In the lab, PdBr2 (monoclinic, P21/c) shows a formation enthalpy of -107 kJ/mol. Calculations on palladium bromide (PdBr₂) in P2₁/c with r2SCAN+rVV10 yield a formation energy of -0.39 eV per atom.
Calculations on LaLiO₆Ti₂ in Pmmm with r2SCAN yield a formation energy of -3.32 eV per atom.
With r2SCAN, we obtain for Al₆CeCo in P4/mmm a formation energy of -0.35 eV per atom.
With HSE06, we obtain for AsAuK₂ in Cmcm a formation energy of -0.56 eV per atom.
Calculations on Cl₆CrSr₂ in P-1 with r2SCAN+rVV10 yield a formation energy of -2.39 eV per atom.
With r2SCAN, we obtain for SrAuBi in P-6m2 a formation energy of -0.80 eV per atom.
With r2SCAN+rVV10, we obtain for GeI₂Y₂ in P-3m1 a formation energy of -1.45 eV per atom.
With r2SCAN+rVV10, we obtain for Ra₃S₅Ti in I4/mcm a formation energy of -2.15 eV per atom.
Calculations on Co₆LiP₄ in P-6m2 with r2SCAN yield a formation energy of -0.56 eV per atom.
Calculations on FeRb₃S₃ in P-62m with PBE yield a formation energy of -0.85 eV per atom.
With r2SCAN, we obtain for As₂NaO₆Rb₂Sc in P-3m1 a formation energy of -2.11 eV per atom.
Calculations on CoLa₆Si₃ in C2/m with r2SCAN yield a formation energy of -0.50 eV per atom.